Calculated properties

Formula; Symmetry; System; Functional; Remark; Result; experimental value
KF2; I4/mmm; -; PET-MAD-S 1.6 (machine-learned potential); -; largest normal-mode wavenumber at the simulation cell's Brillouin-zone center 458.4 1/cm; -
Cu5Sn; R32; -; HSE; -; calculated band gap 0.00 eV; Cu5Sn (phase not stated): band gap 0 eV (metallic, no gap)
potassium tin tribromide; R3c; -; HSE; -; calculated band gap 3.04 eV; -
LuBiO3; R-3; on the lattice of LaBiO3; SCAN0; -; calculated direct gap Eg,dir 5.246 eV; -
Ba2CdSeO6; Fm-3m; -; HSE; -; atomic volume 13.6 Å^3/atom; -
BaCu2P2; I4/mmm; -; r²SCAN; without LO-TO splitting; highest-frequency Γ mode without LO–TO splitting 296 1/cm; -
MgSc2Ga; P4/mmm; -; PET-OMat-S (machine-learned potential); doubtful: it relaxed to a cell whose proportions differ from the given one's by over 8%; frequency of the lowest Γ-point optical mode (negative values denote imaginary frequencies) 96.64 1/cm; -
LiBiS; P21/m; -; r2SCAN+rVV10; -; atomic volume 24.3 Å^3/atom; -
NiGaSb; R-3m; -; GGA-PBEsol; -; "single-crystal elastic constant C33 128.2 GPa; single-crystal elastic constant C44 34.38 GPa; orientationally averaged unscreened plasma frequency 5.873 eV; Drude ħω_p (ab-plane component) 5.769 eV; intraband plasma energy for polarisation parallel to the c axis 6.076 eV; direction-averaged ρλ 11.16 10⁻¹⁶ Ω m²"; -
Mg2Hg4Se3S3; P1; -; GGA-PBEsol; -; atomic volume 26.0 Å^3/atom; -
Y2Zn2Te; P-6m2; -; HSE; -; bulk modulus 64 GPa; -
marcasite-type ruthenium dinitride; -; +3% uniaxial strain along [001]; r2SCAN-L; doubtful: the average over energy may be far from the value at the Fermi level itself, and can even change the other way; DOS near EF (about ±0.2 eV) 0.442 states/eV per atom; -
SrCaIn4O8; F-43m; -; MACE-MPA-0 (machine-learned potential); -; bulk modulus 112 GPa; -
CsCl-type PdAl; -; -1.2% biaxial strain in the (001) plane; DFT-LDA; -; "DOS near EF (about ±0.2 eV) 0.312 states/eV per atom; mean magnitude of the group velocity on the Fermi surface 10.48 10⁵ m/s"; -
Ag3InAl2Se6; I-4; -; DFT-LDA; -; electron effective mass m* 0.10 m_0; -
CaTi2Ir2; I4/mmm; at 2.5 GPa; rMS-RPBEl; -; DOS near EF (about ±0.2 eV) 0.785 states/eV per atom; -